Compound; Symmetry; Case; Functional; Remark; Result
4H-SiC; -; Ge_Si–S_C complex, on the hexagonal site of C and the hexagonal site of Si, net spin 0 μB at charge +2 and 1 μB at charge +1; hybrid DFT (HSE06); "the pair isn't bound at some charges; such values missed their lab check"; "Franck–Condon relaxation energy in charge state +2 after a vertical transition from charge state +1 0.61 eV; Huang-Rhys parameter for charge state +2, from the relaxed geometry of charge state +1 11; ħΩ (charge +2, +2/+1 configuration coordinate) 52 meV; ħΩ (charge +1, +2/+1 configuration coordinate) 38 meV; emission FWHM at 0 K for hole capture in charge state +1 0.49 eV"
alpha-Al2O3; R-3c; interstitial Mo, net spin 3 μB at charge +3 and 2 μB at charge +2; DFT (r2SCAN); "the same atoms are lower as another defect; such values missed their lab check"; "Franck–Condon relaxation energy in charge state +3 after a vertical transition from charge state +2 1.30 eV; Huang-Rhys parameter for charge state +3, from the relaxed geometry of charge state +2 20; ħΩ (charge +3, +3/+2 configuration coordinate) 56 meV; Franck–Condon relaxation energy in charge state +2 after a vertical transition from charge state +3 1.37 eV; Huang-Rhys parameter for charge state +2, from the relaxed geometry of charge state +3 20; ħΩ (charge +2, +3/+2 configuration coordinate) 60 meV"
Si-I; -; In_Si–Se_Si complex, net spin 0 μB at charge +1 and 1 μB at charge 0; HISS; such values missed their lab check; "Franck–Condon relaxation energy in charge state +1 after a vertical transition from charge state 0 0.05 eV; Huang-Rhys parameter for charge state +1, from the relaxed geometry of charge state 0 3.1; ħΩ (charge +1, +1/0 configuration coordinate) 18 meV; Franck–Condon relaxation energy in charge state 0 after a vertical transition from charge state +1 0.05 eV; Huang-Rhys parameter for charge state 0, from the relaxed geometry of charge state +1 2.8; ħΩ (charge 0, +1/0 configuration coordinate) 16 meV"